Relaxed structures from a DFT study of interstitial O near the interface of SiO2 on Si0.75Ge0.25(001) strained to Si

They can include metastable forms and reference structures, such as a clean host or a free molecule. Learned potentials proposed many of the starting structures, and made any amorphous part.

A periodic cell (Ge20H6O70Si113, charge -1, net moment 1 μB), relaxed in HSE06:
209
Lattice="10.8886 0 0 0 10.8886 0 0.5327 0.1803 30.2467" pbc="T T T"
O 2.826 8.194 0.167
O 8.325 2.713 0.273
Si 4.421 4.13 0.637
Si 1.668 7.1 0.606
Si 3.947 9.316 0.636
Si 1.289 1.279 0.72
Si 7.251 1.563 0.772
Si 7.47 7.381 0.787
Si 9.161 9.113 0.761
Si 9.438 3.782 0.857
Si 2.829 5.421 1.854
Si 2.824 0.027 1.978
Si 8.324 5.523 1.995
Si 0.106 8.199 1.978
Si 5.589 8.203 1.954
Si 5.683 2.769 2.056
Si 8.296 10.852 2.105
Si 0.051 2.605 2.184
Si 4.214 1.401 3.325
Si 1.511 4.07 3.317
Si 4.211 6.777 3.271
Si 6.998 4.144 3.411
Si 9.709 6.806 3.387
Si 1.477 9.545 3.358
Si 6.86 9.551 3.414
Si 9.617 1.279 3.529
Si 2.879 2.757 4.709
Si 2.877 8.167 4.667
Si 8.302 8.187 4.714
Si 8.313 2.753 4.79
Ge 0.15 5.407 4.765
Ge 5.532 5.441 4.756
Ge 0.126 10.816 4.849
Ge 5.511 10.911 4.792
Ge 1.541 6.827 6.144
Ge 6.949 6.838 6.148
Si 4.16 9.498 6.147
Ge 1.525 1.396 6.153
Ge 6.933 1.405 6.188
Si 4.186 4.068 6.166
Si 9.668 4.057 6.184
Si 9.61 9.472 6.2
Si 8.307 5.426 7.521
Si 11.002 8.147 7.539
Si 5.548 8.191 7.533
Si 2.849 10.871 7.533
Si 11.017 2.722 7.561
Si 5.543 2.75 7.559
Si 2.868 5.433 7.556
Si 8.294 10.877 7.558
Si 4.187 1.368 8.884
Si 9.642 1.366 8.918
Si 1.508 4.058 8.911
Si 6.948 4.082 8.894
Si 4.209 6.823 8.908
Si 9.646 6.786 8.889
Si 1.48 9.514 8.882
Si 6.918 9.524 8.908
Si 8.295 8.153 10.238
Si 2.881 2.724 10.281
Si 8.293 2.741 10.279
Ge 5.583 5.441 10.294
Ge 10.986 5.395 10.284
Si 2.85 8.196 10.26
Ge 5.524 10.893 10.289
Ge 10.999 10.854 10.299
Ge 1.537 1.351 11.7
Ge 6.904 1.41 11.704
Si 4.226 4.063 11.684
Si 9.62 4.056 11.71
Ge 1.506 6.803 11.658
Ge 6.977 6.827 11.728
Si 4.161 9.533 11.693
Si 9.6 9.47 11.656
Si 11.009 2.707 13.029
Si 2.91 5.444 13.026
Si 10.937 8.102 13.019
Si 5.548 8.22 13.038
Si 8.232 10.817 12.998
Si 5.547 2.778 13.148
Si 8.311 5.412 13.141
Si 2.863 10.861 13.149
Si 9.608 1.286 14.272
Si 1.532 4.082 14.324
Si 4.247 6.845 14.392
Si 1.427 9.395 14.36
Si 6.875 9.542 14.445
Si 4.216 1.393 14.523
Si 9.645 6.803 14.509
Si 6.936 4.115 14.551
Si 10.908 10.749 15.606
Si 8.363 2.64 15.719
Si 2.827 8.114 15.75
Si 3.039 3.004 15.758
Ge 11.125 5.411 15.793
Si 8.246 8.209 15.806
Ge 5.649 5.658 15.904
Ge 5.619 10.972 15.936
O 1.101 0.853 16.33
Si 10.098 3.619 16.933
Si 3.988 9.638 17.068
Si 9.403 9.746 17.082
Si 1.855 6.497 17.176
Si 7.323 1.214 17.264
O 2.36 2.736 17.254
Si 0.877 2.063 17.385
Ge 6.921 7.144 17.502
O 8.387 10.902 17.648
O 4.964 3.247 17.83
Si 4.486 4.824 17.756
O 2.977 5.472 17.792
H 3.029 10.537 17.764
H 9.729 4.006 18.302
O 1.089 7.181 18.433
O 10.009 8.949 18.379
O 6.952 2.046 18.573
Si 5.348 8.609 18.609
O 0.455 1.363 18.784
Si 6.204 3.531 19.023
O 7.687 4.365 19.086
O 5.37 5.147 19.074
Si 10.612 7.651 19.146
O 9.574 6.41 19.165
Si 7.998 5.935 19.336
O 5.971 9.88 19.463
O 4.614 7.693 19.749
Si 10.944 1.29 20.341
O 5.77 3.093 20.532
O 11.028 8.149 20.63
O 9.35 1.199 20.671
O 7.752 6.28 20.927
O 0.699 10.797 20.921
O 4.606 0.778 21.018
O 0.615 2.639 20.997
Si 5.646 10.441 20.951
O 3.206 2.956 21.242
Si 4.684 2.349 21.412
Si 4.555 7.725 21.36
Si 10.919 9.464 21.557
O 7.036 10.961 21.567
O 1.598 5.001 21.657
Si 8.599 0.292 21.79
Si 1.767 3.379 21.832
O 3.043 7.321 21.771
O 4.982 9.228 21.809
O 9.341 9.742 21.806
O 5.529 6.707 22.14
Si 7.008 6.106 22.347
Si 2.333 6.114 22.566
O 6.952 4.561 22.846
O 5.179 2.536 22.955
O 0.754 9.191 22.971
O 8.768 0.968 23.248
O 1.53 2.888 23.351
O 3.47 5.285 23.367
O 7.713 6.944 23.559
O 1.333 6.73 23.67
Si 6.177 3.493 23.784
H 2.002 3.312 24.071
Si 0.644 8.105 24.151
O 10.003 7.782 24.474
O 7.193 2.555 24.621
Si 8.099 1.221 24.682
O 5.325 4.33 24.887
Si 3.933 5.128 24.888
Si 8.57 7.228 24.894
O 7.207 10.816 25.137
O 1.338 8.682 25.476
O 2.748 4.246 25.571
O 4.089 6.576 25.569
O 9.318 1.478 25.718
O 8.74 5.842 25.737
O 7.924 8.366 25.866
O 5.426 8.863 25.97
Si 6.882 9.577 26.134
H 2.828 10.629 26.097
O 0.761 2.708 26.406
Si 2.129 9.461 26.642
Si 4.54 7.681 26.655
Si 10.148 2.255 26.852
Si 2.035 3.588 26.857
O 9.355 3.633 27.205
Si 8.972 5.213 27.206
O 3.221 8.406 27.257
O 3.124 2.645 27.583
O 6.926 10.21 27.637
O 5.301 4.174 27.662
O 1.621 4.786 27.846
O 5.386 6.862 27.783
O 1.077 9.971 27.768
O 10.183 6.04 27.928
O 5.369 1.467 27.995
O 7.603 5.399 28.039
O 10.326 1.193 28.073
Si 4.575 2.847 28.257
Si 6.024 5.474 28.33
Si 6.161 0.247 28.721
Si 0.571 5.546 28.801
Si 11.016 10.79 28.785
O 9.927 9.77 29.431
O 1.379 6.742 29.528
O 5.122 10.204 29.548
H 7.731 7.317 29.6
O 7.226 0.945 29.709
O 4.42 3.154 29.84
O 10.898 4.488 29.873
O 5.784 5.381 29.938
H 2.392 2.419 30.022
O 0.968 0.389 30.07

A periodic cell (Ge20H6O70Si113, charge -2), relaxed in HSE06:
209
Lattice="10.8886 0 0 0 10.8886 0 0.5327 0.1803 30.2467" pbc="T T T"
O 2.824 8.192 0.169
O 8.322 2.712 0.271
Si 4.418 4.128 0.641
Si 1.667 7.097 0.612
Si 3.943 9.315 0.644
Si 1.288 1.276 0.722
Si 7.248 1.564 0.776
Si 7.469 7.382 0.79
Si 9.16 9.113 0.765
Si 9.437 3.779 0.86
Si 2.828 5.419 1.86
Si 2.821 0.026 1.984
Si 8.324 5.523 1.996
Si 0.105 8.198 1.981
Si 5.588 8.203 1.959
Si 5.681 2.769 2.06
Si 8.293 10.852 2.108
Si 0.048 2.601 2.185
Si 4.213 1.4 3.33
Si 1.508 4.067 3.32
Si 4.211 6.777 3.276
Si 6.998 4.144 3.413
Si 9.707 6.805 3.391
Si 1.475 9.543 3.363
Si 6.858 9.551 3.42
Si 9.614 1.278 3.533
Si 2.876 2.756 4.712
Si 2.876 8.167 4.672
Si 8.301 8.186 4.719
Si 8.312 2.753 4.794
Ge 0.15 5.407 4.77
Ge 5.534 5.442 4.76
Ge 5.511 10.912 4.799
Ge 0.126 10.817 4.854
Ge 1.543 6.827 6.15
Ge 1.524 1.395 6.161
Ge 6.932 1.408 6.194
Si 4.185 4.068 6.165
Si 9.667 4.056 6.189
Ge 6.949 6.838 6.156
Si 4.159 9.499 6.153
Si 9.609 9.472 6.204
Si 8.307 5.426 7.529
Si 11.003 8.149 7.544
Si 5.547 8.192 7.539
Si 2.849 10.871 7.543
Si 11.017 2.723 7.568
Si 5.539 2.754 7.562
Si 2.874 5.434 7.558
Si 8.295 10.879 7.562
Si 4.188 1.371 8.891
Si 9.641 1.368 8.927
Si 1.514 4.059 8.912
Si 6.943 4.084 8.899
Si 4.209 6.825 8.916
Si 9.65 6.786 8.893
Si 1.479 9.513 8.893
Si 6.918 9.528 8.912
Si 8.298 8.156 10.238
Si 2.882 2.726 10.29
Si 8.285 2.741 10.285
Ge 5.581 5.443 10.305
Ge 10.998 5.397 10.284
Si 2.852 8.196 10.273
Ge 5.527 10.896 10.296
Ge 11.003 10.861 10.31
Ge 1.541 1.355 11.715
Ge 6.895 1.416 11.722
Si 4.225 4.064 11.697
Si 9.629 4.055 11.699
Ge 1.517 6.792 11.675
Ge 6.979 6.836 11.731
Si 4.159 9.544 11.703
Si 9.601 9.471 11.659
Si 11.014 2.723 13.034
Si 10.944 8.104 13.019
Si 5.547 8.229 13.041
Si 8.23 10.816 13.004
Si 2.905 5.424 13.057
Si 8.331 5.417 13.121
Si 5.528 2.774 13.17
Si 2.888 10.89 13.172
Si 9.616 1.286 14.263
Si 1.445 9.401 14.345
Si 1.557 4.033 14.365
Si 4.267 6.836 14.392
Si 6.955 4.125 14.518
Si 9.649 6.807 14.507
Si 6.86 9.56 14.46
Si 4.148 1.474 14.591
Si 10.919 10.743 15.595
Si 8.357 2.638 15.697
Si 2.837 8.114 15.737
Ge 11.135 5.411 15.776
Si 8.248 8.217 15.797
Ge 5.599 0.125 15.943
Si 3.118 3.169 15.921
Ge 5.721 5.678 15.89
O 1.103 0.827 16.349
Si 10.09 3.619 16.902
Si 3.999 9.627 17.069
Si 9.412 9.745 17.062
Si 1.879 6.489 17.164
Si 7.332 1.225 17.274
O 2.313 2.72 17.349
Si 0.848 2.046 17.381
Si 4.446 4.642 17.525
Ge 6.944 7.141 17.502
O 8.394 10.897 17.627
O 5.051 3.092 17.777
O 3.027 5.517 17.772
H 3.035 10.5 17.791
H 9.694 3.999 18.267
O 1.103 7.181 18.419
O 10.016 8.946 18.364
O 7.057 2.057 18.609
Si 5.368 8.586 18.599
O 0.362 1.339 18.766
O 5.348 5.063 18.866
Si 6.211 3.537 18.977
O 7.695 4.386 19.142
Si 10.631 7.654 19.129
O 9.597 6.412 19.192
Si 8.017 5.951 19.341
O 5.972 9.868 19.465
O 4.665 7.66 19.757
Si 10.906 1.296 20.327
O 5.751 3.126 20.501
O 11.05 8.166 20.615
O 9.322 1.205 20.699
O 7.747 6.326 20.934
Si 5.635 10.44 20.941
O 0.68 10.819 20.929
O 4.609 0.789 20.999
O 0.597 2.648 20.965
O 3.192 2.95 21.244
Si 4.684 2.364 21.378
Si 4.561 7.724 21.357
Si 10.914 9.472 21.543
O 1.586 5.002 21.645
O 7.018 10.943 21.593
Si 8.582 0.276 21.798
Si 1.748 3.377 21.806
O 3.045 7.316 21.759
O 4.953 9.237 21.806
O 9.332 9.73 21.797
O 5.527 6.722 22.177
Si 7.012 6.126 22.348
Si 2.326 6.114 22.547
O 6.963 4.579 22.849
O 5.184 2.549 22.927
O 0.742 9.2 22.965
O 8.764 0.936 23.266
O 1.495 2.892 23.329
O 3.454 5.283 23.36
O 7.723 6.955 23.568
O 1.326 6.736 23.654
Si 6.177 3.501 23.761
H 1.985 3.306 24.041
Si 0.647 8.112 24.139
O 10.014 7.792 24.502
O 7.188 2.558 24.607
Si 8.086 1.221 24.685
O 5.319 4.327 24.873
Si 3.927 5.125 24.874
Si 8.575 7.237 24.901
O 7.188 10.825 25.157
O 1.36 8.691 25.457
O 2.745 4.244 25.568
O 4.085 6.571 25.566
O 9.301 1.483 25.728
O 8.742 5.849 25.746
O 7.924 8.373 25.875
O 5.422 8.857 25.976
Si 6.875 9.577 26.142
H 2.84 10.631 26.117
O 0.756 2.705 26.405
Si 2.132 9.458 26.64
Si 4.535 7.673 26.653
Si 10.143 2.256 26.854
Si 2.031 3.588 26.851
O 9.357 3.637 27.212
Si 8.972 5.217 27.212
O 3.217 8.398 27.259
O 3.119 2.646 27.582
O 6.918 10.202 27.65
O 5.303 4.168 27.66
O 1.614 4.786 27.841
O 5.381 6.854 27.782
O 1.069 9.963 27.759
O 10.181 6.044 27.939
O 5.362 1.463 27.996
O 7.6 5.397 28.043
O 10.326 1.191 28.073
Si 4.57 2.845 28.256
Si 6.022 5.469 28.331
Si 6.154 0.245 28.729
Si 0.57 5.543 28.805
Si 11.016 10.786 28.782
O 9.927 9.77 29.433
O 1.381 6.736 29.531
H 7.727 7.32 29.602
O 5.113 10.207 29.555
O 7.22 0.948 29.71
O 4.416 3.154 29.838
O 10.899 4.481 29.873
O 5.779 5.377 29.938
H 2.391 2.418 30.026
O 0.978 0.386 30.06

A periodic cell (Ge20H6O70Si113, charge +1, net moment 1 μB), relaxed in HSE06:
209
Lattice="10.8886 0 0 0 10.8886 0 0.5327 0.1803 30.2467" pbc="T T T"
O 2.826 8.188 0.181
O 8.332 2.709 0.277
Si 4.413 4.125 0.63
Si 1.669 7.093 0.603
Si 3.946 9.312 0.637
Si 1.288 1.26 0.706
Si 9.151 9.105 0.74
Si 7.253 1.566 0.765
Si 9.455 3.774 0.843
Si 7.464 7.371 0.766
Si 2.828 5.416 1.861
Si 5.591 8.193 1.948
Si 2.824 0.023 1.979
Si 8.325 5.518 1.977
Si 0.097 8.198 1.968
Si 5.678 2.767 2.055
Si 8.295 10.843 2.099
Si 0.062 2.596 2.178
Si 4.212 1.395 3.315
Si 1.51 4.061 3.311
Si 4.21 6.774 3.26
Si 1.471 9.541 3.341
Si 6.999 4.143 3.391
Si 9.703 6.801 3.371
Si 6.857 9.542 3.402
Si 9.616 1.274 3.51
Si 2.874 2.745 4.71
Ge 5.535 5.441 4.75
Si 2.871 8.162 4.661
Si 8.297 8.177 4.71
Si 8.309 2.749 4.78
Ge 0.142 5.398 4.755
Ge 0.121 10.809 4.842
Ge 5.505 10.902 4.784
Ge 1.514 1.384 6.146
Si 4.188 4.063 6.142
Ge 1.534 6.817 6.123
Ge 6.946 6.831 6.144
Si 4.154 9.491 6.134
Ge 6.925 1.397 6.165
Si 9.661 4.051 6.171
Si 9.606 9.466 6.183
Si 5.54 2.746 7.546
Si 2.863 5.42 7.537
Si 8.303 5.416 7.527
Si 10.999 8.137 7.527
Si 5.536 8.182 7.533
Si 2.84 10.856 7.535
Si 8.283 10.871 7.543
Si 11.004 2.714 7.562
Si 4.175 1.372 8.859
Si 9.619 1.358 8.904
Si 1.504 4.056 8.891
Si 6.937 4.07 8.888
Si 4.199 6.799 8.89
Si 9.648 6.781 8.877
Si 1.471 9.492 8.875
Si 6.909 9.525 8.889
Si 8.285 8.147 10.219
Si 2.872 2.724 10.271
Si 8.275 2.73 10.289
Ge 5.562 5.419 10.299
Ge 10.999 5.397 10.284
Si 2.837 8.153 10.255
Ge 10.977 10.84 10.279
Ge 5.516 10.905 10.271
Si 4.159 9.511 11.63
Si 9.582 9.46 11.637
Ge 1.514 1.346 11.653
Ge 6.861 1.423 11.714
Si 4.204 4.046 11.697
Si 9.621 4.058 11.686
Ge 1.517 6.773 11.697
Ge 6.969 6.817 11.693
Si 11.003 2.701 13.008
Si 10.917 8.092 13.012
Si 5.545 8.22 12.996
Si 8.2 10.808 12.973
Si 2.913 5.4 13.102
Si 8.303 5.411 13.109
Si 2.823 10.81 13.058
Si 5.49 2.765 13.199
Si 9.573 1.29 14.217
Si 1.395 9.416 14.324
Si 1.495 4.019 14.378
Si 4.278 6.879 14.39
Si 6.873 9.515 14.425
Si 4.127 1.269 14.468
Si 6.921 4.166 14.538
Si 9.629 6.792 14.493
Si 10.889 10.797 15.567
Si 8.355 2.667 15.66
Si 2.807 8.151 15.694
Si 2.861 2.714 15.826
Ge 11.079 5.404 15.801
Si 8.319 8.273 15.799
Ge 5.862 5.9 15.912
Ge 5.57 10.904 15.894
O 1.041 0.993 16.23
O 4.183 3.599 16.17
Si 10.025 3.641 16.966
Si 7.274 1.213 17.123
Si 1.811 6.567 17.103
Si 3.961 9.598 17.093
Si 9.428 9.829 17.097
Si 4.376 4.79 17.253
Si 0.759 2.051 17.447
O 2.27 2.655 17.391
O 2.991 5.561 17.628
Ge 7.04 7.293 17.562
O 8.346 10.956 17.631
H 3.019 10.53 17.771
H 9.562 4.034 18.304
O 6.764 2.135 18.366
O 1.111 7.257 18.394
O 10.001 9.009 18.394
O 5.066 4.211 18.587
Si 5.362 8.618 18.638
O 11.19 1.219 18.75
Si 6.372 3.476 19.184
O 7.619 4.52 19.233
O 9.642 6.469 19.224
Si 10.665 7.734 19.159
Si 8.071 6.076 19.442
O 5.894 9.938 19.464
O 4.798 7.572 19.772
Si 10.956 1.292 20.351
O 11.102 8.225 20.63
O 9.376 1.254 20.748
O 5.952 3.042 20.661
O 0.744 2.666 20.819
O 7.811 6.385 21.022
Si 5.657 10.448 20.988
O 0.746 10.847 20.979
O 4.646 0.805 21.109
O 3.326 3.039 21.219
Si 4.609 7.694 21.384
Si 4.754 2.369 21.506
O 7.079 10.933 21.544
O 1.636 5.014 21.614
Si 10.976 9.506 21.608
O 3.083 7.306 21.731
Si 8.625 0.307 21.844
Si 1.837 3.397 21.751
O 4.999 9.211 21.806
O 9.396 9.775 21.848
O 5.558 6.682 22.194
Si 7.056 6.146 22.443
Si 2.357 6.117 22.551
O 7.023 4.588 22.9
O 5.213 2.587 23.04
O 0.808 9.212 23.01
O 1.553 2.841 23.236
O 8.734 0.997 23.289
O 3.483 5.291 23.364
O 1.345 6.737 23.636
O 7.719 7.006 23.64
Si 6.224 3.547 23.862
H 1.992 3.234 23.994
Si 0.683 8.105 24.175
O 10.04 7.795 24.495
Si 8.091 1.236 24.741
O 7.215 2.594 24.704
O 5.358 4.418 24.917
Si 3.927 5.15 24.897
Si 8.613 7.264 24.96
O 7.188 10.831 25.163
O 2.761 4.22 25.546
O 1.391 8.646 25.503
O 4.033 6.598 25.585
O 9.322 1.457 25.762
O 8.764 5.861 25.77
O 7.986 8.41 25.926
O 5.461 8.835 25.959
H 2.825 10.646 26.097
Si 6.893 9.582 26.159
O 0.763 2.703 26.383
Si 4.547 7.686 26.664
Si 2.154 9.47 26.66
Si 2.034 3.586 26.836
Si 10.163 2.257 26.872
O 9.375 3.637 27.224
Si 8.978 5.213 27.234
O 3.264 8.448 27.294
O 3.108 2.646 27.586
O 5.292 4.166 27.669
O 6.915 10.21 27.66
O 1.611 4.798 27.808
O 5.393 6.85 27.778
O 1.087 9.97 27.776
O 5.353 1.466 28.003
O 10.172 6.048 27.973
O 10.359 1.211 28.105
O 7.6 5.378 28.054
Si 4.557 2.844 28.26
Si 6.021 5.464 28.331
Si 6.148 0.253 28.729
Si 0.582 5.539 28.796
Si 11.022 10.782 28.79
O 9.916 9.763 29.417
O 1.398 6.728 29.527
H 7.714 7.31 29.583
O 5.114 10.212 29.564
O 7.217 0.954 29.712
O 4.398 3.15 29.847
O 10.934 4.468 29.874
O 5.775 5.378 29.942
H 2.373 2.385 29.984
O 0.956 0.344 30.106

A periodic cell (Ge20H6O69Si113), relaxed in r2SCAN:
208
Lattice="10.8886 0 0 0 10.8886 0 0.5327 0.1803 30.2467" pbc="T T T"
O 8.348 2.7 0.248
O 2.834 8.188 0.155
Si 4.415 4.117 0.631
Si 1.676 7.095 0.603
Si 3.953 9.311 0.634
Si 1.299 1.274 0.714
Si 9.161 9.1 0.745
Si 7.264 1.561 0.761
Si 9.463 3.771 0.834
Si 7.472 7.372 0.761
Si 2.828 5.407 1.854
Si 5.599 8.194 1.946
Si 2.839 0.027 1.975
Si 5.695 2.766 2.048
Si 8.34 5.515 1.967
Si 0.112 8.196 1.969
Si 8.304 10.843 2.095
Si 0.063 2.6 2.181
Si 4.231 1.393 3.324
Si 1.518 4.06 3.325
Si 4.223 6.765 3.266
Si 7.015 4.141 3.398
Si 9.718 6.796 3.378
Si 1.486 9.542 3.352
Si 6.869 9.541 3.411
Si 9.627 1.268 3.521
Si 2.891 2.744 4.714
Si 2.886 8.158 4.662
Si 8.313 8.175 4.714
Si 8.324 2.744 4.784
Ge 0.155 5.398 4.766
Ge 5.551 5.434 4.751
Ge 0.137 10.809 4.847
Ge 5.522 10.899 4.792
Ge 1.554 6.816 6.139
Si 4.171 9.486 6.147
Ge 1.533 1.382 6.159
Ge 6.944 1.395 6.182
Si 9.676 4.046 6.187
Si 4.207 4.057 6.16
Ge 6.964 6.828 6.153
Si 9.624 9.463 6.197
Si 2.884 5.417 7.547
Si 8.319 5.417 7.533
Si 11.018 8.135 7.537
Si 5.559 8.178 7.538
Si 2.857 10.856 7.539
Si 0.138 2.711 7.568
Si 5.562 2.74 7.56
Si 8.304 10.869 7.553
Si 4.196 1.362 8.882
Si 9.645 1.354 8.925
Si 1.525 4.05 8.913
Si 6.962 4.069 8.91
Si 4.226 6.794 8.911
Si 9.67 6.775 8.898
Si 1.492 9.491 8.894
Si 6.93 9.521 8.91
Si 8.31 8.145 10.236
Si 2.893 2.714 10.289
Si 8.309 2.735 10.305
Ge 5.59 5.415 10.317
Ge 11.022 5.391 10.297
Si 2.863 8.152 10.265
Ge 11.002 10.837 10.297
Ge 5.534 10.895 10.287
Ge 1.539 1.333 11.69
Ge 6.886 1.423 11.72
Si 4.226 4.043 11.718
Si 9.666 4.05 11.723
Ge 1.542 6.773 11.709
Ge 7.005 6.808 11.722
Si 4.183 9.5 11.663
Si 9.611 9.457 11.662
Si 10.955 8.089 13.034
Si 5.574 8.204 13.019
Si 8.226 10.822 12.978
Si 11.049 2.697 13.055
Si 2.933 5.401 13.114
Si 8.357 5.414 13.141
Si 2.844 10.792 13.097
Si 5.518 2.76 13.208
Si 9.597 1.285 14.249
Si 1.555 4.018 14.436
Si 4.3 6.86 14.421
Si 1.418 9.389 14.387
Si 6.903 9.525 14.427
Si 4.151 1.27 14.492
Si 9.698 6.791 14.544
Si 6.964 4.157 14.55
Si 10.905 10.794 15.607
Si 8.373 2.661 15.7
Si 2.837 8.108 15.758
Si 8.369 8.311 15.792
Si 2.93 2.717 15.892
Ge 11.151 5.393 15.879
Ge 5.882 5.867 15.922
Ge 5.599 10.904 15.902
O 1.057 1.005 16.26
O 4.301 3.485 16.326
Si 10.029 3.649 17.019
Si 3.978 9.612 17.103
Si 9.437 9.86 17.142
Si 7.253 1.236 17.168
Si 1.936 6.483 17.213
O 2.281 2.662 17.448
Si 4.565 4.694 17.398
Si 0.766 2.059 17.475
Ge 7.054 7.335 17.503
O 8.345 10.986 17.705
O 3.156 5.503 17.768
H 3.033 10.547 17.78
O 6.638 2.193 18.363
H 9.543 4.013 18.362
O 10.052 8.995 18.406
O 1.167 7.178 18.477
Si 5.4 8.626 18.611
O 11.191 1.213 18.775
Si 6.122 3.65 18.939
O 7.445 4.61 19.151
O 9.626 6.452 19.204
Si 10.684 7.694 19.165
Si 8.023 6.128 19.381
O 5.986 9.919 19.456
O 4.845 7.563 19.753
Si 10.848 1.279 20.354
O 5.475 3.383 20.393
O 9.253 1.177 20.685
O 11.092 8.189 20.652
O 4.664 0.897 20.885
O 0.517 2.69 20.885
Si 5.617 10.489 20.93
O 7.767 6.445 20.969
O 0.654 10.852 21.011
O 3.078 2.893 21.344
Si 4.609 2.439 21.372
Si 4.575 7.736 21.35
O 1.555 5.03 21.589
Si 10.911 9.479 21.608
O 6.988 10.932 21.64
O 3.055 7.287 21.662
O 4.848 9.295 21.725
Si 8.561 0.25 21.835
Si 1.622 3.408 21.813
O 9.312 9.703 21.809
O 5.546 6.795 22.228
Si 7.037 6.198 22.399
Si 2.332 6.114 22.509
O 5.257 2.595 22.847
O 6.995 4.623 22.806
O 0.743 9.217 23.019
O 8.786 0.936 23.274
O 1.256 2.981 23.324
O 3.463 5.266 23.3
O 1.37 6.753 23.63
O 7.742 7.006 23.612
Si 6.22 3.54 23.743
H 1.767 3.335 24.059
Si 0.681 8.103 24.182
O 10.055 7.748 24.535
O 7.216 2.581 24.577
Si 8.098 1.227 24.7
O 5.333 4.355 24.828
Si 3.92 5.128 24.838
Si 8.604 7.244 24.959
O 7.182 10.834 25.14
O 2.746 4.226 25.516
O 4.066 6.577 25.527
O 1.408 8.666 25.49
O 9.307 1.477 25.742
O 8.719 5.835 25.767
O 7.978 8.403 25.91
O 5.452 8.837 25.925
Si 6.888 9.582 26.14
H 2.871 10.63 26.129
O 0.765 2.706 26.376
Si 4.56 7.665 26.625
Si 2.175 9.458 26.67
Si 2.042 3.589 26.827
Si 10.163 2.252 26.864
O 9.374 3.628 27.226
Si 8.979 5.205 27.237
O 3.269 8.4 27.275
O 3.126 2.643 27.556
O 5.305 4.164 27.637
O 6.922 10.201 27.643
O 5.423 6.842 27.734
O 1.634 4.806 27.798
O 1.108 9.958 27.782
O 10.19 6.049 27.938
O 5.37 1.458 27.969
O 10.362 1.191 28.082
O 7.615 5.365 28.081
Si 4.576 2.837 28.24
Si 6.029 5.457 28.324
Si 6.157 0.247 28.72
Si 0.593 5.542 28.787
Si 11.034 10.776 28.794
O 9.927 9.757 29.412
O 1.398 6.74 29.514
O 5.113 10.206 29.541
H 7.718 7.322 29.573
O 7.231 0.949 29.696
O 4.426 3.136 29.827
O 10.937 4.457 29.846
O 5.755 5.385 29.928
H 2.369 2.406 29.985
O 0.97 0.357 30.097
